Crystal & Space group & System & Method & Result & experiment \\
\hline
Al3P2As & Imm2 & (100) surface, 3.9 Å film & PBE+D3(BJ) & VBM depth below vacuum 6.12 eV & - \\
B20 MnSi & P213 & - & LDA & magnetic moment 0.40 μB/atom & saturation moment per atom 0.2 μB (magnetization measurement) \\
AgF$_{2}$ & P2$_{1}$/c, No. 14 & two-dimensional crystal, 2 layers thick & PBE+D3(BJ) & E$_{vac}$ − E$_{CBM}$ 7.03 eV & - \\
KMnS2 & C2/c & (001) surface, 9.7 Å film & PET-OMat-S (machine-learned potential) & surface energy 0.52 J m-2 & - \\
ordered Hf$_{0.25}$Zr$_{0.75}$O$_{2}$ & I$\bar{4}$2m, No. 121 & N$_\text{O}$ defect (next to 1 Hf and 1 Zr), 1 out of 16 & GGA-PBE & ΔE$_{sub}$ 5.52 eV & - \\
PdAu & - & (11$\bar{2}$0)-cut slab, slab thickness of about 8 Å & LDA & electron work function 5.50 eV & - \\
AgBiPCl & R3m, No. 160 & two-dimensional crystal, 3 layers thick & rev-vdW-DF2 & calculated band gap 0.00 eV & - \\
(11$\bar{2}$0) Al$_{2}$CS surface & R3m, No. 160 & t$_{film}$ = 5.1 Å & GGA-PBEsol & E$_{vac}$ − E$_{CBM}$ 4.44 eV & - \\